Within DD-PBE0 on HSE06 geometries, Fe in an interstitial position (Fe(i)) in diamond cubic Si in Fd-3m, no. 227 (charge 0, spin 1, about Td symmetry, nucleus: Si with 4 Si at 2.35 to 2.36 Å, 4.72 Å from the atom with the most spin, mean of 4 alike) is found to have an atomic spin population (Voronoi partitioning) of -0.005 electrons.
CHNH2* dissociation to CHNH* + H* on the CoSi2(110) surface exposing both Co and Si was studied in harmonic transition-state theory on r2SCAN+rVV10//rev-vdW-DF2 (remark: the same calculation in rev-vdW-DF2 missed its lab check on barriers), where its log10(k_f/s⁻¹) at 200 °C equals 4.7, its log10(k_f/s⁻¹) at 300 °C equals 6.2, its log10(k_f/s⁻¹) at 400 °C equals 7.2 and its log10 of the reverse rate constant in s⁻¹ at 300 °C, per site at unit coverages equals 3.9.
Within r2SCAN + transition-state theory with r2SCAN vibrations, the Al adatom on fcc Al(331) (unreconstructed) (remark: this method missed its lab check) is found to have a log10 D_defect (cm²/s) at 300 °C, ∥ [-110] of -6.3, a log10 of the surface mass-transport diffusivity δD (cm³/s) at 100 °C along [-110] of -20.3, a log10 of the surface mass-transport diffusivity δD (cm³/s) at 300 °C along [-110] of -16.7 and a log10 of the surface mass-transport diffusivity δD (cm³/s) at 400 °C along [-110] of -15.7.
Within r2SCAN+rVV10, the band of the bend of OH bonded to Si (mixed with the Si-O stretch of OH bonded to Si; the higher in wavenumber of 2 such; one mode per cell) at the reacting site before the step O-H* + O-HfCl3* → (O)2HfCl2* + HCl (earlier: HfCl4 binds at O-H and loses Cl as HCl) on amorphous SiO2 with a surface OH density of 4.1 nm⁻² (computational cell 1.5 nm² in area) (remark: not checked against measurements; one small patch, and a learned potential made the glass) is found to have an I_IR per cell (E ⊥ surface) of 16 km/mol.
Within r²SCAN, Ta in Im-3m, no. 229 (under equibiaxial tensile strain in the (111) plane, relaxed along the normal) (remark: past the first instability in r2SCAN) is found to have a strain energy E_s at biaxial strain ε = 20% of 916.7 meV per atom, a strain energy E_s at biaxial strain ε = 22% of 1084.2 meV per atom, a strain energy E_s at biaxial strain ε = 24% of 1256.7 meV per atom, a strain energy E_s at biaxial strain ε = 26% of 1432.3 meV per atom, a strain energy E_s at biaxial strain ε = 28% of 1609.5 meV per atom and a strain energy E_s at biaxial strain ε = 30% of 1786.6 meV per atom.
A C atom (in C2H5S; bonded to 3 H and C) of reacted EtSH (split into C2H5S (on Zn) and H (on O)) on clean a-InGaZnO4 slab (θ = 0.86 nm⁻²) was studied in PBEsol ΔSCF on r2SCAN+rVV10 geometries (remark: its lab check passed, but had no case like this; one small patch, and a learned potential made the glass; other products may be lower), where its C 1s binding energy (referenced to the vacuum level of the adsorbate-free surface, calibrated to one measured line) equals 290.66 eV.
Within HISS + transition-state theory with a kT/h prefactor, a Ge dangling bond (backed by three Ge) near the interface of SiO2 on Ge(001) (0.7 Å into the Ge from interface 1, total charge 0, reaction: Ge• + HF → Ge-F + H) (remark: one path at one site in one model; the released atom ends up bonded, not free; an end point may not be fully relaxed; not checked against measurements) is found to have a lg(k_f/s⁻¹), ZPE-corrected, at 125 °C of -9.9, a lg(k_f/s⁻¹), ZPE-corrected, at 400 °C of -0.4, a log10(k_reverse [s⁻¹]) at 125 °C, incl. ZPE of -3.0 and a log10(k_reverse [s⁻¹]) at 400 °C, incl. ZPE of 3.7.
Ta on the Zr sublattice at the 180° domain boundary on (010) in polar orthorhombic ZrO2 (Pca2_1, No. 29) (sign-flipped tetragonal distortion, zero polar-layer shift, Pbca-like at the wall, q = +1, defect at x = 0, y = 0, z = 0 of the nonpolar parent cell, areal density 1/(54 Å²) on the wall, wall migration with oxygen passing through the plane of cations) was studied in r2SCAN+rVV10 (remark: not checked against measurements; uncorrected for its images' field, which can attract the wall), where its easier-direction activation barrier for a domain-wall step across the defect equals 0.783 eV, its E_a for the wall step through the defect, harder direction equals 0.793 eV, its overall DW propagation barrier across the defect site (easier direction) equals 0.822 eV and its overall migration barrier of the domain wall past the defect in the harder direction equals 0.823 eV.